First-principles data

With HSE06, we obtain for H at an interstitial site (H_{i}) in rock-salt PbS (remark: a charge may not be stable; a further charge may be stable; this method missed its lab check) a most positive thermodynamically stable charge state of 1 e and a lowest stable net charge of -1 e.
Calculations on the gas-phase dissociative electron attachment e⁻ + TeMePh → TeMe + Ph⁻ with ωB97M-V//ωB97X-D3(BJ) (remark: not checked against measurements) yield a 0 K thermochemical limit for the reaction of 1.51 eV.
Calculations on the reaction SiH3N(CH3)2* → N(CH3)2* + SiH3* on Co/Si-terminated CoSi(100) precovered with 1.9 (Cp) per nm² (1.56 nm² cell) with r2SCAN+rVV10//rev-vdW-DF2 (remark: the same calculation in rev-vdW-DF2 missed its lab check on clean surfaces' barriers; it may split as it lands; the slab's lower magnetic state isn't used) yield a forward activation barrier from the adsorbed reactant of 1.18 eV.
Calculations on the 12 O atoms (those within 4 Å of the defect) at an O vacancy (charge +2; the missing O was bonded to 1 Ga and 3 Zn; nearest metals Zn at 2.0 Å, Zn at 2.5 Å, Zn at 2.8 Å, Zn at 2.8 Å and Ga at 3.0 Å) in In-Ga-Zn oxide (amorphous, 1:3:6 metal atomic ratio) with r2SCAN (remark: not checked against measurements; a learned potential made the glass; includes a lasting rearrangement of the glass; without the cell's charged background, about 0.2 eV higher per unit of positive charge) yield an initial-state ⟨EB(defect) − EB(no defect)⟩ for the O 1s level of the same atoms of 0.17 eV.
Calculations on the band of the bend of OH bonded to Si (mixed with the motion of the slab's own bonds; the lower in wavenumber of 2 such; one mode per cell) at the reacting site before the step O-H* + Si2Cl6 → O-Si(SiCl3)Cl2* + HCl (SiCl3 = trichlorosilyl) on amorphous SiO2 with 4.1 OH per nm² (1.5 nm² cell) with PBEsol (remark: such values missed their lab check in r2SCAN+rVV10; one small patch, and a learned potential made the glass; less sure, as it couples to atoms that were held) yield a harmonic wavenumber of 812 cm⁻¹.
With r2SCAN+rVV10, we obtain for the reaction H* + H* → H2(g) (recombinative desorption) at two top atoms that face each other across a trough (Ge-H and Ge-H) on H-terminated Si(110) (surface cell area 1.25 nm²) (remark: not checked against measurements) a ΔE to the non-interacting products (reaction energy) of 1.74 eV, a reaction energy to the adsorbed products, before desorption of 1.72 eV and an E_des (product) of 0.02 eV.
Calculations on Nb migration by the vacancy mechanism in Ru2Al3 in I4/mmm (on Al's site, paired with a vacancy of Al) with optB86b-vdW on r2SCAN geometries (remark: the same calculation in r2SCAN missed its lab check; a lower, disordered structure isn't counted; an upper bound) yield an activation energy for diffusion with a frozen-in vacancy concentration of 1.08 eV.
Calculations on cleavage fracture on a (111) plane decorated with Ru_Cu substitutional defects in cubic Cu in Fm-3m, #225 (9.04 Ru atoms/nm² (1 per 2 primitive surface cells), charge-neutral supercell, cleaved between atomic layers 2.06 Å apart) with PBEsol on rescaled r2SCAN geometries (remark: the same calculation in r2SCAN missed its lab check) yield an E_seg per Ru atom (bulk → relaxed cleavage surface, negative values weaken cohesion) of 0.26 eV and a relaxed (W_sep − W_sep,pure)/W_sep,pure of 11.6 %.
Calculations on the decomposition of adsorbed SiH2Cl2 to adsorbed SiHCl2 and adsorbed H on silicon-terminated C54 TiSi2(111) with 15.4 preadsorbed fluorine atoms per square nanometer (1.36 nm² surface supercell) with rev-vdW-DF2 (remark: this method missed its lab check on clean surfaces' barriers; the layer has a lower arrangement that the search missed; the surface itself rearranges; counts from the reactant's rearranged layer; may include a further rebuilding of the surface) yield a transition-state energy relative to the gas-phase reactant of 1.11 eV.
With binary-encounter-Bethe (BEB) theory on G0W0 levels//ωB97X-D3(BJ), we obtain for gaseous Sr(OH)2 (name: dihydroxostrontium) (remark: not checked against measurements) a kiz (Maxwellian, Te = 2 eV) of 4.5e-16 m³/s, a kiz (Maxwellian, Te = 3 eV) of 3e-15 m³/s, a kiz (Maxwellian, Te = 5 eV) of 1.6e-14 m³/s and a kiz (Maxwellian, Te = 10 eV) of 7e-14 m³/s.
Calculations on a C atom (in CH3In; bonded to 3 H and In) of reacted InMe3 (split into CH3In (on Pd) and 2 × CH3 (on Pd)) on adsorbate-free Pd(111) (adsorption density 0.95 nm⁻²) with r2SCAN on r2SCAN+rVV10 geometries (remark: other products may be lower) yield an atoms-in-molecules (AIM) charge on C in the ground state of -0.39 e.
With r2SCAN, we obtain for a Zn atom (bonded to 5 O; 3.90 Å from the defect) at an O vacancy (charge +2; the missing O was bonded to 2 In and 2 Zn; nearest metals Zn at 1.8 Å, Zn at 2.0 Å, In at 2.4 Å, In at 2.4 Å and Ga at 3.1 Å) in amorphous In-Ga-Zn oxide (In:Ga:Zn = 5:1:3) (remark: such values missed their lab check; a learned potential made the glass; includes a lasting rearrangement of the glass) a ⁶⁷Zn quadrupole coupling constant (C_Q) of 18.1 MHz and an EFG tensor asymmetry of 0.46.
Calculations on substitutionally Ce-doped MgZnO2 (Pmc21), Ce_Mg on 3.12% of the Mg sites, 6.6×10²⁰ cm⁻³ (chemically ordered alloy, periodic neutral impurities, r2SCAN lattice of the undoped host, spin-orbit coupling neglected) with r2SCAN (remark: not checked against measurements) yield a rigid-band Fermi level above the CBM of the pristine host at the same electron density of 0.752 eV and a rigid-band density of states at the Fermi level of the undoped host at the same electron concentration of 1.6e+21 per eV per cm³.
Calculations on the reaction SiCH3* + H* → CH4* + Si* on Ni/Si-terminated NiSi(010) (axes b < a < c) with rev-vdW-DF2 (remark: not checked against measurements) yield a ΔEr (each adsorbed species calculated separately) of 0.57 eV.
With RPBE//r2SCAN+rVV10, we obtain for the reaction GeH4(g) + NH2* → NH(GeH3)* + H2(g) (exchange with a surface group; the two bonds swap partners) at a surface Ga atom on H-terminated GaN(0001) apart from the reaction site (3/4 ML H, with an H-terminated Ga neighbour, 1.05 nm² supercell) (remark: not checked against measurements; the surface rearranged as it relaxed) an adsorption energy before reaction (negative if bound) of 0.02 eV, a ΔE_rxn from the separated reactants to the separated products of 0.43 eV, a reaction energy ΔE, separated reactants → adsorbed products (before desorption) of 0.47 eV and an E_des (product) of -0.04 eV.
With HSE06 on r2SCAN geometries, we obtain for a Zn atom (bonded to 4 O at 1.97 to 2.03 Å) in amorphous In-Ga-Zn oxide (In:Ga:Zn = 2:1:1) (defect-free, quenched sample 8) (remark: such values missed their lab check; a learned potential made the glass) a ⁶⁷Zn quadrupole coupling constant (C_Q) of 22.7 MHz.
Calculations on Zr on Ga's site next to interstitial O in beta-Ga2O3 in C2/m (charge +1, on the Ga site with 6 O at 1.94 to 2.07 Å and the O site with 3 Ga at 1.84 to 1.94 Å, atom: Zr with 7 O at 2.04 to 2.21 Å, part of the defect) with HSE06 ΔSCF on r2SCAN geometries (remark: such values missed their lab check, which had only other elements) yield a Zr 3d XPS chemical shift vs. Zr on the Ga site (q = +1) of -0.04 eV.
With LDA, we obtain for monoclinic (P21/c) HfO2 with In on 6.25% of the cation sites and compensating vacancies on 1.56% of the O sites (clamped to the polar phase's (001) plane at -2% biaxial strain, in its own lowest orientation, one quasi-random Hf30In2O63 cell) (remark: not checked against measurements) an energy relative to the polar o-phase (Pca2_1) film of -37.7 meV per formula unit.
With DD-PBE0 on HSE06 geometries, we obtain for the Ga-N pair (Ga_{Zr}–N_{O}) in m-ZrO2 (q = -1, S = 1/2, 3-fold coordinated O site with a mean Zr–O distance of 2.09 Å, approximate C1 symmetry) (remark: this charge is never the stable one) a total spin population on the Ga atoms of -0.01 electrons, a total spin population on the N atoms of 0.89 electrons, a total spin population on the O atoms of 0.13 electrons and a total spin population on the Zr atoms of -0.01 electrons.
Calculations on an O atom (neighbours Ga at 1.81 Å (which has 4 O), In at 2.07 Å (6 O), In at 2.17 Å (5 O)) in a-InGaO (In:Ga = 1:1) (pristine structure from quench run 5, 1 eV line broadening, absolute energy scale set by the measured peak of ZnO) with LAK with a full core hole on r2SCAN geometries (remark: not checked against measurements; a learned potential made the glass) yield an O K-edge σ_abs at peak 1 of 4 of 0.82 Mb, an O K-edge XANES peak height (absolute cross section, 2nd of 4 peaks) of 0.90 Mb, a photoabsorption cross-section σ at the 3rd of 4 O K-edge peaks of 0.62 Mb and an absolute height of the 4th of 4 oxygen K-edge XAS peaks of 0.56 Mb.
With RPBE//rev-vdW-DF2, we obtain for CH3CHOH on the (110) surface of molybdenum precovered with 5.3 iodine atoms per nm² (1.12 nm² surface supercell) (remark: the same calculation in rev-vdW-DF2 missed its lab check on clean surfaces; the layer rearranges into a higher form than its reference, and a lower one may exist) an E_f [CH4(g)/H2O(g)/H2(g) reference] of 3.34 eV and a change in E_ads with respect to the pristine surface (positive = less strongly bound) of 1.20 eV.
Calculations on MoO2Br2 adsorbed on the Si-terminated Mo3Si(110) surface pre-covered by 14.8 H nm⁻² (1.35 nm² surface supercell) with rev-vdW-DF2 (remark: the layer rearranges into a higher form than its reference, and a lower one may exist) yield a minimum adsorbate–surface Mo–Si distance of 2.38 Å, a minimum Mo-Mo bond length between adsorbate and surface of 2.69 Å, a minimum adsorbate–surface Br–Mo distance of 2.88 Å, a minimum adsorbate–surface O–Si distance of 1.66 Å, a minimum adsorbate–surface O–Mo distance of 2.23 Å and a max. Mo-Br bond length (adsorbate) of 2.73 Å.
With r2SCAN on HSE06 geometries, we obtain for the O-Sc pair (O_{N}–Sc_{Al}) in w-AlN (charge 0, spin 1/2, about C1 symmetry, nucleus: N with 4 Al at 1.87 to 1.90 Å, 3.57 Å from the atom with the most spin) (remark: the sign means little, as η is near 1) a ¹⁴N NQCC of -0.17 MHz.
With r2SCAN+rVV10, we obtain for the band of the bend of OH bonded to two Hf (the higher in wavenumber of 2 such; one mode per cell) at the reacting site before the step O-H* + GaEt3 → O-GaEt2* + C2H6 on hydroxylated m-HfO2(-111) with 2.3 terminal and 2.3 bridging OH groups per nm² (1.3 nm² supercell) (remark: not checked against measurements) an IIR per cell (E ⊥ surface) of 0.4 km/mol.